Calculated properties

Calculations on NaBiTi$_{2}$O$_{6}$ (NBT) (P4mm, no. 99) with SevenNet-0 (machine-learned potential) yield an enthalpy of formation of -2.47 eV per atom. Calculations on Zr2Sn (Cmmm) with HSE06 yield an enthalpy of formation of -0.50 eV per atom. With HSE06, we obtain for SnBiO2Br (I4mm) (remark: doubtful: it includes the strain energy of another functional's geometry) an enthalpy of formation of -1.20 eV per atom. With GAM, we obtain for ordered Sn$_{0.25}$Ge$_{0.75}$O$_{2}$ (Immm, no. 71) (remark: doubtful: it includes the strain energy of another functional's geometry) an enthalpy of formation of -1.41 eV per atom. With r2SCAN, we obtain for SrGaSi (I4$_{1}$md, no. 109) an enthalpy of formation of -0.50 eV per atom. Calculations on LaAl (Pm$\bar{3}$m, no. 221) with vdW-DF-C09 yield an enthalpy of formation of -0.34 eV per atom. With r²SCAN+rVV10, we obtain for Sr$_{2}$ZrSnO$_{6}$ (Pm, no. 6) an enthalpy of formation of -2.91 eV per atom. Calculations on Cs$_{2}$ZrBr$_{3}$Cl$_{3}$ (P1, no. 1) with PBEsol yield an enthalpy of formation of -1.94 eV per atom. With SG4, we obtain for Mo$_{8}$Pd (I4/mmm, no. 139) an enthalpy of formation of 0.11 eV per atom. Calculations on HfZrSnSe6 (P312) with PET-OMat-S+D3(BJ) (machine-learned potential) yield an enthalpy of formation of -0.96 eV per atom. Calculations on BeCd6SeTe6 (R3m) with PBEsol yield an enthalpy of formation of -0.33 eV per atom. Calculations on Pt$_{2}$CuAl$_{3}$ (P$\bar{3}$m1, no. 164) with r2SCAN yield an enthalpy of formation of -0.81 eV per atom.